Computed values

r2SCAN+rVV10 run on ordered SnMgSe0.5Te1.5 (No. 156) finished: average electron effective mass = 0.45 m0